DFT results

Compound  Space group  System  Theory  Remark  Result
tetragonal Ba<sub>4</sub>H<sub>4</sub>At<sub>3</sub>Cl  I4mm  -  SCAN+rVV10  -  formation enthalpy -1.52 eV per atom
cubic Ge<sub>3</sub>As<sub>4</sub>  Fd-3m  -  rev-vdW-DF2  -  cell volume per atom 23.0 Å3/atom
tetragonal Cs<sub>3</sub>RbS<sub>2</sub>  P-4m2  -  PBE0-1/3  -  computed bandgap 4.02 eV
tetragonal LiNaAg<sub>2</sub>I<sub>4</sub>  I-42m  -  DFT-PBEsol  -  elastic constant C<sub>33</sub> 21.07 GPa; elastic constant C<sub>44</sub> 4.00 GPa; maximum phonon frequency at Γ (simulation cell) 292.2 cm-1; enthalpy of mixing ΔH<sub>mix</sub> from the I-42m end members LiAg<sub>3</sub>I<sub>4</sub> and LiNa<sub>3</sub>I<sub>4</sub> 3.292 meV per atom; ν<sub>H</sub> 0.415; longitudinal wave speed c<sub>L</sub> in a polycrystal 2.370 km/s
Mg2Ti2Pd  I4/mmm  -  SCAN  doubtful: it includes the strain energy of another functional's geometry  formation enthalpy -0.14 eV per atom
Sb2O2Se  P21/m  -  MACE-MPA-0+D3(BJ) (machine-learned potential)  -  formation enthalpy -0.99 eV per atom
orthorhombic Co<sub>4</sub>ZrTaSi<sub>4</sub>  Cmmm  +1.6% biaxial strain in the (001) plane  r2SCAN+SOC  -  cell volume per atom 13.1 Å3/atom
HfTa3CN3  Pm-3m  -  DFT-r2SCAN  -  min. optical phonon freq. at Γ (imag. as negative) 70.04 cm-1
tetragonal ScAlN<sub>2</sub>  I4<sub>1</sub>/amd  at 4 GPa  DFT-r2SCAN  without LO-TO splitting  highest-frequency Γ mode without LO–TO splitting 666 cm-1
tetragonal Ga<sub>2</sub>Te<sub>3</sub> (gallium sesquitelluride)  I4<sub>1</sub>md  +0.75% biaxial strain in the (001) plane  DFT-r2SCAN  -  total energy per atom referenced to zero strain 0.746 meV per atom; average in-plane normal stress (+ tensile, − compressive) 0.440 GPa
monoclinic Al<sub>4</sub>SbP<sub>3</sub>  P2<sub>1</sub>  on the lattice of Al4SbAs3  DFT-HSE06  -  min. optical phonon freq. at Γ (imag. as negative) 86.16 cm-1
tetragonal CdMnSn  P4/nmm  -  DFT (LDA)  not the ground state  magnetic moment 0.00 μB per atom
HfZr3P2  I4mm  -  r2SCAN+SOC  -  computed bandgap 0.00 eV
orthorhombic Ba<sub>2</sub>Au<sub>3</sub>Pb  Pmm2  -  BLYP  -  density of states N(E) averaged over approximately E<sub>F</sub> ± 0.2 eV 0.483 states/eV per atom
tetragonal LaCu<sub>2</sub>GaGe  I4mm  on the lattice of LaRh2GaGe  DFT-PBEsol  -  room-temperature resistivity 15.6 μΩ cm
orthorhombic TiNb<sub>2</sub>VN<sub>4</sub>  Pmm2  -  rVV10  -  cell volume per atom 10.3 Å3/atom
monoclinic Sr<sub>2</sub>SnI<sub>6</sub>  C2/m  +3% biaxial strain in the (001) plane  r2SCAN+D3(BJ)  -  lattice parameter a 20.04 Å; lattice parameter b 4.819 Å; c-axis length 8.714 Å; mass per unit volume 4.220 g/cm^3; nearest-neighbor distance averaged over all atoms 3.248 Å; min. I–1NN distance 3.200 Å
LuScSe2O6F2  Pm  -  DFT-r2SCAN  -  cell volume per atom 15.2 Å3/atom
monoclinic RbCsAg<sub>2</sub>Au<sub>2</sub>P<sub>2</sub>  C2  -  TM  -  harmonic mean of the directional hole effective masses 0.242 m_0; enthalpy of mixing ΔH<sub>mix</sub> from the I-4m2 end members RbCsAu<sub>4</sub>P<sub>2</sub> and RbCsAg<sub>4</sub>P<sub>2</sub> -9.064 meV per atom
LuCo2BGe  I4mm  -  r2SCAN-L  doubtful: it includes the strain energy of another functional's geometry  formation enthalpy -0.50 eV per atom
tetragonal K<sub>2</sub>SbO<sub>3</sub>F  I4mm  -  PBEsol+D3  -  cell volume per atom 15.2 Å3/atom
tetragonal Hf<sub>3</sub>TiO<sub>8</sub>  I-42m  -  DD-RSH-CAM  -  computed E<sub>g</sub> (direct) 6.716 eV
tetragonal Ga<sub>2</sub>SnTe  I-42d  -  DFT-PBEsol  -  G<sub>H</sub> 23.46 GPa; E<sub>VRH</sub> 59.54 GPa; elastic constant C<sub>11</sub> 63.94 GPa; elastic constant C<sub>12</sub> 33.55 GPa; elastic constant C<sub>13</sub> 31.49 GPa; elastic constant C<sub>33</sub> 65.05 GPa
rhombohedral Y<sub>2</sub>PtAl<sub>3</sub>  R-3m  -  DFT-PBEsol  -  density of states N(E) averaged over approximately E<sub>F</sub> ± 0.2 eV 0.618 states/eV per atom; G<sub>H</sub> 61.20 GPa; E<sub>VRH</sub> 153.8 GPa; elastic constant C<sub>11</sub> 185.8 GPa; elastic constant C<sub>12</sub> 60.68 GPa; elastic constant C<sub>13</sub> 65.05 GPa